formula & case & theory & remark & base-10 logarithm of the per-site rate (s⁻¹, per free site) of barrier crossing from the gas at 1 Torr and 1000 °C & common logarithm of the rate constant in s⁻¹ for the adsorbed reactant to cross the barrier at 400 °C & common logarithm of the rate constant in s⁻¹ for the adsorbed reactant to cross the barrier at 600 °C & common logarithm of the rate constant in s⁻¹ for the adsorbed reactant to cross the barrier at 800 °C & common logarithm of the rate constant in s⁻¹ for the adsorbed reactant to cross the barrier at 1000 °C \\
\hline
clean Si(001) 2×1 & reaction H2O(g) → OH* + H* (dissociative adsorption) at neighbouring atoms of two dimers in one row (bare Si and bare Si), 2.36 nm² supercell & transition-state theory on r2SCAN+rVV10 & this method missed its lab check on barriers; the path was followed in a higher electronic state & 4.8 & 11.2 & 11.4 & 11.6 & 11.8 \\